First-principles data

When Sc5Co4Sn intermetallic [P4/mmm] is calculated with MACE-MPA-0 (machine-learned potential), the lowest zone-center optical phonon frequency (negative if imaginary) is 50.36 cm^-1.
When Ti2FeIr intermetallic [P4/mmm] is calculated with PET-OMat-S (machine-learned potential), the lowest zone-center optical phonon frequency (negative if imaginary) is 134.2 cm^-1.
We ran MACE-MPA-0 (machine-learned potential) on Co4Pt3 intermetallic [I4/mmm] and found that its lowest zone-center optical phonon frequency (negative if imaginary) is 61.62 cm^-1.
We ran PET-OMAD-S (machine-learned potential) on LaIrSn3 intermetallic [I4mm] and found that its lowest zone-center optical phonon frequency (negative if imaginary) is 48.80 cm^-1.